According to PET-MAD (a learned potential), oxygen on a monolayer of Be on Cu on Be(0001) at +9% strain has an oxygen adsorption energy (θ = 1/4 ML) of -5.55 eV, an adsorption energy of oxygen on increasing the coverage from 1/4 to 1/2 ML of -6.49 eV, a differential O adsorption energy from 1/2 to 1 ML of -6.31 eV and a ν(O–surface) at 1/4 ML coverage of 386 cm-1. According to PET-MAD (a learned potential), an oxygen adlayer on a Mo(110) slab at -3% strain with the second metal layer replaced by Ir has an oxygen adsorption energy (θ = 1/4 ML) of -5.37 eV, an adsorption energy of oxygen on increasing the coverage from 1/4 to 1/2 ML of -4.93 eV, a differential O adsorption energy from 1/2 to 1 ML of -4.23 eV and a ν(O–surface) at 1/4 ML coverage of 492 cm-1. At the PET-MAD (a learned potential) level, oxygen on a monolayer of Pd on Os on Pd(111) shows an oxygen adsorption energy (θ = 1/4 ML) of -1.91 eV, an adsorption energy of oxygen on increasing the coverage from 1/4 to 1/2 ML of -1.24 eV, a differential O adsorption energy from 1/2 to 1 ML of -0.11 eV and a ν(O–surface) at 1/4 ML coverage of 444 cm-1. According to the mean of r²SCAN and BEEF-vdW, O* on the W(110)-supported Re monolayer with -1.05% applied strain has an oxygen adsorption energy (θ = 1/4 ML) of -3.37 eV, an adsorption energy of oxygen on increasing the coverage from 1/4 to 1/2 ML of -3.17 eV, a differential O adsorption energy from 1/2 to 1 ML of -2.61 eV, a change in work function at a coverage of 1/4 monolayer of 0.21 eV, a ν(O–surface) at 1/4 ML coverage of 515 cm-1 and an energy of surface–subsurface layer interchange in the presence of chemisorbed O of -0.12 eV atom⁻¹. According to PET-MAD (a learned potential), oxygen on V(110) at +3% strain has an oxygen adsorption energy (θ = 1/4 ML) of -6.42 eV, an adsorption energy of oxygen on increasing the coverage from 1/4 to 1/2 ML of -5.89 eV, a differential O adsorption energy from 1/2 to 1 ML of -4.98 eV and a ν(O–surface) at 1/4 ML coverage of 518 cm-1. At the r²SCAN (VASP, free layers: 2, k points: 12, layers: 4) level, oxygen on Co(0001) at +4% strain shows an oxygen adsorption energy (θ = 1/4 ML) of -2.93 eV, an adsorption energy of oxygen on increasing the coverage from 1/4 to 1/2 ML of -2.16 eV, a differential O adsorption energy from 1/2 to 1 ML of -1.29 eV and a change in work function at a coverage of 1/4 monolayer of 0.51 eV. At the the mean of r²SCAN and BEEF-vdW level, O/Cu(111) at -2% strain shows an oxygen adsorption energy (θ = 1/4 ML) of -1.42 eV, an adsorption energy of oxygen on increasing the coverage from 1/4 to 1/2 ML of -0.048 eV, a differential O adsorption energy from 1/2 to 1 ML of 1.37 eV, a change in work function at a coverage of 1/4 monolayer of 1 eV, a ν(O–surface) at 1/4 ML coverage of 482 cm-1 and an energy of surface–subsurface layer interchange in the presence of chemisorbed O of 0.00 eV atom⁻¹. At the r²SCAN (our DFT code) level, O* on the Au(111)-supported Pt monolayer with +2% applied strain shows an oxygen adsorption energy (θ = 1/4 ML) of -2.04 eV, an adsorption energy of oxygen on increasing the coverage from 1/4 to 1/2 ML of -1.36 eV, a differential O adsorption energy from 1/2 to 1 ML of 0.155 eV, a change in work function at a coverage of 1/4 monolayer of -0.03 eV and a ν(O–surface) at 1/4 ML coverage of 382 cm-1.